DFT results

| Formula | Space group | Case | Method | Atomic volume [Å³/atom] |
|---|---|---|---|---|
| Ba5CaSi2O2 | Imm2 | - | r2SCAN meta-GGA | 29.1 |
| Pt3Cu | I4/mmm | - | DFT (PBEsol) | 14.2 |
| Na2HgSiS4 | I-42m | - | PET-OMat-S (machine-learned potential) | 25.1 |
| TaV3Ga2C2 | P3m1 | - | HISS | 12.1 |
| Cs4Ag2TaNbSe8 | F222 | - | N12 | 36.0 |
| ordered In0.25Al0.75As | I-42m | - | DFT (PBEsol) | 24.1 |
| TiMo3S4Te4 | P3m1 | - | HSE06+D3(BJ) | 20.0 |
| La2Ni2ON3 | Fmmm | - | r2SCAN+rVV10 | 12.9 |
| ZrPtSn | F-43m | - | WC | 21.2 |
| Nb5Bi | Cmmm | - | mBEEF | 18.5 |
| Cs4Au4Se2TeS | Imm2 | - | HSE06 hybrid DFT | 39.2 |
| CdZnSeTe | P3m1 | -3% biaxial strain in the (0001) plane | B3LYP | 29.2 |